Calculated properties

When Tl3TeBr (space group C2/m) (-3% biaxial strain in the (100) plane) is calculated with HSE06 (remark: without LO-TO splitting), the maximum zone-center phonon frequency (no LO-TO splitting) is 104 cm^-1.
We ran r2SCAN on BeCa3O4 (space group I-42m) and found that its effective mass of electrons is 0.44 m_0.
We ran r2SCAN on MgYPdRh (space group F-43m) and found that its heat of formation is -0.8 eV/atom.
When In5Ga2Sb3As4 (space group R3m) (-3.6% uniaxial strain along [0001], other dimensions held) is calculated with r2SCAN+D3(BJ), the calculated E_gap is 0.0 eV.
We ran rMS-RPBEl on MoN2F4 (space group P-1) (-0.8% uniaxial strain along [100]) and found that its net magnetic moment μ is 0.3 μ_B/atom.
When Rb2Zn2OSe2 (space group C2/m) is calculated with LDA (remark: doubtful: it includes the strain energy of another functional's geometry), the heat of formation is -1.2 eV/atom.
We ran PBEsol on Ba2VO4 (space group I4/mmm) (+1% biaxial strain in the (100) plane) and found that its frequency of the lowest Γ-point optical mode (negative values denote imaginary frequencies) is 98.28 cm^-1.
When CdHgTe2 (space group R3m) is calculated with r2SCAN, the density is 6.669 g/cm3, the mean NN distance is 2.841 Å, the a-axis length is 4.646 Å, the length of lattice vector c is 22.71 Å and the average distance from the Te site to its 4 nearest neighbors is 2.843 Å.